Computed values

We ran r2SCAN (VASP, relaxed) on the In-doped a-Ti0.50Si0.50/Si contact (wide-cell sample 1, dopant on Si site 1 in plane 3, with 4 Si neighbors) and found that its dopant segregation energy referenced to the bulk is -0.782 eV, its ΔΦBn is 0.141 eV and its ΔV (doped − undoped) is 8.79 Å3.
We ran the mean of r2SCAN and BEEF-vdW on O-covered Hf(0001) under a strain of -2.5% and found that its O adsorption energy at 1/4 ML coverage is -6.14 eV, its incremental adsorption energy of O from 1/4 to 1/2 ML coverage is -5.91 eV, its ΔE_ads(O, 1/2 → 1 ML) is -5.15 eV, its ν⊥(O) at 1/4 ML is 444 cm⁻¹ and its swap energy of the two topmost layers of the oxygen-covered surface is 0.00 eV atom⁻¹.
When the O adlayer formed by exposing a monolayer of Pt on Ir(111) to 30 langmuir of O2 at 400 K is calculated with kinetic Monte Carlo on PET-MAD (a learned potential), the O_ads coverage is 0.47 ML.
When oxygen on Rh(111) is calculated with BEEF-vdW (Quantum ESPRESSO), the O adsorption energy at 1/4 ML coverage is -1.72 eV, the ΔWF at 1/4 ML coverage is 0.76 eV and the ν⊥(O) at 1/4 ML is 458 cm⁻¹.